DFT results

Calculations on 1T-TiSe2 with PBE+D3(BJ) yield a density of 5.569 g/cm³, a mean distance to the nearest neighbour of 2.541 Å, a lattice constant a of 3.482 Å, a lattice constant c of 5.846 Å and a mean distance from the Ti site to its 6 nearest neighbours of 2.541 Å. Experiment gives it a density of 5.26 g/cm³ (hexagonal) and a = 3.54 Å (CdI2 type).
With PBEsol, we obtain for TiSO5 (Pnma, No. 62) (+1.6% (001) biaxial strain, out-of-plane dimension fixed) a mean distance to the nearest neighbour of 1.568 Å, a shortest distance from S to its first shell of neighbours of 1.466 Å and a longest distance from S to its first shell of neighbours of 1.490 Å.
Calculations on AgSb2Au (Cmmm, No. 65) with LDA yield a density of 10.63 g/cm³, a mean distance to the nearest neighbour of 2.918 Å, a lattice constant a of 3.122 Å, a lattice constant b of 5.544 Å, a lattice constant c of 9.897 Å and a mean distance from the Sb site to its 10 nearest neighbours of 3.067 Å.
With LDA, we obtain for IrPtGeSi (Pmn21, No. 31) a density of states within about 0.2 eV of the Fermi level of 0.143 states/eV per atom.
With r2SCAN, we obtain for W4Ti3 (I4mm) (remark: doubtful: it includes the strain energy of another functional's geometry) a formation energy of 0.23 eV per atom.
With MACE-MPA-0+D3(BJ) (machine-learned potential), we obtain for Sc2Ga2AlN5 (C2/m) (remark: without LO-TO splitting) a highest zone-center phonon frequency of 633 cm⁻¹.
Calculations on intermetallic Co6PtPd (P4/mmm, No. 123) with EAM (force field) yield a lowest optical phonon at the zone centre (negative if imaginary) of 103.9 cm⁻¹.
Calculations on the scandium indium aluminum nitride Sc3InAlN5 (Cm, No. 8) (+3.6% biaxial strain parallel to (100)) with PBE yield a volume of 11.9 Å³ per atom.
Calculations on intermetallic Zr3Tl (Pm-3n, No. 223) with PBEsol yield a lowest optical phonon at the zone centre (negative if imaginary) of 76.72 cm⁻¹.
Calculations on Sr2TiCoO6 (P4/mmm) with PBEsol yield a lattice constant a of 5.369 Å, a lattice constant c of 3.855 Å, a density of 5.649 g/cm³ and a mean distance to the nearest neighbour of 2.046 Å.
With PET-OMat-S (machine-learned potential), we obtain for CdZnC2S6 (R-3, No. 148) (remark: without LO-TO splitting) a highest zone-center phonon frequency of 865 cm⁻¹.
With LDA, we obtain for intermetallic RuNi (P4/mmm, No. 123) a volume of 11.6 Å³ per atom.
With PBE+D3(BJ), we obtain for GeSiC2 (P-6m2, No. 187) a lattice constant a of 3.161 Å, a lattice constant c of 6.689 Å, a density of 3.579 g/cm³, a mean distance to the nearest neighbour of 1.825 Å, a shortest distance from Ge to its first shell of neighbours of 1.825 Å and a longest distance from Ge to its first shell of neighbours of 1.825 Å.
With PBE, we obtain for ScMnB3C (Pbam, No. 55) a lattice constant a of 5.644 Å, a lattice constant b of 10.81 Å and a lattice constant c of 3.306 Å.
Calculations on a 2D slab of magnesium iodide MgI2 with MS2 yield a lowest optical phonon at the zone centre (negative if imaginary) of 62.72 cm⁻¹.
With PET-OMat-S (machine-learned potential), we obtain for the mercury zinc telluride HgZnTe2 (Pm, No. 6) a volume of 33.0 Å³ per atom.
Calculations on Ge2Si (C2/m) with PBE yield a bulk modulus of 69 GPa.
With PBE, we obtain for Ga6PAs2Sb3 (Pm, No. 6) a formation energy of -0.23 eV per atom.
Calculations on SnGeSi4 (Imm2, No. 44) (-0.75% biaxial strain parallel to (001)) with GFN1-xTB (tight binding) (remark: without LO-TO splitting) yield a highest zone-center phonon frequency of 465 cm⁻¹.
Calculations on CoTiO3 (R-3) (+3% biaxial strain in the (10-10) plane, other dimensions held) with PBE yield a mean distance to the nearest neighbour of 1.931 Å, a shortest distance from Ti to its first shell of neighbours of 1.885 Å and a longest distance from Ti to its first shell of neighbours of 2.177 Å.
With WC, we obtain for YSc2N3 (P-3m1) a density of states within about 0.2 eV of the Fermi level of 0.026 states/eV per atom.
Calculations on KAsGeO (R3m) with r2SCAN yield a density of 2.581 g/cm³, a mean distance to the nearest neighbour of 2.098 Å, a lattice constant a of 4.735 Å, a lattice constant c of 20.14 Å and a mean distance from the Ge site to its first shell of neighbours of 1.685 Å.
With r2SCAN, we obtain for intermetallic La2Ni2In (P4/mbm, No. 127) a volume of 22.5 Å³ per atom.
With PBE, we obtain for intermetallic LiPtCd2 (Fm-3m, No. 225) a density of states within about 0.2 eV of the Fermi level of 0.316 states/eV per atom and a mean Fermi velocity of 10.55 10⁵ m/s.
With HSE06@PBE, we obtain for the indium niobium oxide InNbO4 (P2/c, No. 13) a computed smallest direct gap of 5.149 eV.
With LDA, we obtain for the zirconium titanium oxide ZrTiO4 (P21, No. 4) (+1.5% [010] uniaxial strain) a lattice constant a of 4.871 Å, a lattice constant b of 5.106 Å, a lattice constant c of 5.031 Å, a density of 5.456 g/cm³, a mean distance to the nearest neighbour of 1.986 Å and a shortest distance from Zr to its first shell of neighbours of 2.024 Å. Experiment gives unstrained ZrTiO4 (orthorhombic, Pbcn) a density of 5.15 g/cm³ (theoretical density from unit cell).
With PBEsol, we obtain for the potassium cadmium phosphide K4CdP2 (R-3m, No. 166) a mean electron effective mass of 0.27 electron masses.
With PBEsol, we obtain for the niobium vanadium oxide NbVO5 (Pnma, No. 62) (+1.2% biaxial strain parallel to (001)) a longest distance from V to its first shell of neighbours of 1.747 Å and a strain normal to the (001) plane of -1.459 %.
Calculations on Be3La2Sb4 (P-6m2) with PBEsol+SOC yield a density of states within about 0.2 eV of the Fermi level of 0.297 states/eV per atom.
With rev-vdW-DF2, we obtain for the indium silver oxide InAgO (Pma2, No. 28) a longest distance from In to its first shell of neighbours of 2.174 Å.
Calculations on the indium gallium aluminum phosphide InGa2Al2P5 (Imm2, No. 44) (-3.6% biaxial strain parallel to (010)) with revTPSS yield a mean electron effective mass of 0.36 electron masses.
With PBE, we obtain for ScH2F (P4/mmm, No. 123) a volume of 15.4 Å³ per atom.